First-principles data

Crystal	Case	Method	Remark	Reacting Ru-C distance at the transition state [Å]	Reacting C-Cu distance at the transition state [Å]
bare Cu(111)	reaction Ru(tmm)(CO)3 → Ru(tmm)(CO)2* + CO* (Ru(tmm)(CO)3 = tricarbonyl(trimethylenemethane)ruthenium) at a full inhibitor layer of 1,3-diisopropylimidazol-2-ylidene (bound by IiPr → IiPr*; 1.3 per nm²), 1.48 nm² cell	r²SCAN+rVV10	the inhibitors move aside, over an unknown barrier	2.58	1.88